## hcp Cr [P63/mmc, no. 194]
MACE-MPA-0 (machine-learned potential) results
E − E_bcc: 430.8 meV per atom

## hcp Mo
HSE03 results
remark: doubtful: it includes the strain energy of another functional's geometry
E − E_bcc: 542.4 meV per atom